Compound & Symmetry & Case & Theory & Remark & Mean inverse phonon lifetime at 2 THz from the defect mass difference alone [ns⁻¹] & Mean inverse phonon lifetime at 3 THz from the defect mass difference alone [ns⁻¹] & Mean inverse phonon lifetime at 4 THz from the defect mass difference alone [ns⁻¹] & Mean inverse phonon lifetime at 6 THz from the defect mass difference alone [ns⁻¹] & Mean inverse phonon lifetime at 8 THz from the defect mass difference alone [ns⁻¹] & Mean inverse phonon lifetime at 12 THz from the defect mass difference alone [ns⁻¹] \\
\hline
4H-SiC & P63mc & Se on C's site, 4H polytype, hexagonal (h) C site, charge +2, no free-carrier scattering, 1e20 defects/cm³ & HSE06 (partly with r2SCAN force constants) + T-matrix and Boltzmann transport & the same calculation in r2SCAN missed its lab check on dopants that give free carriers & 0.47 & 3.1 & 15 & 240 & 110 & 64 \\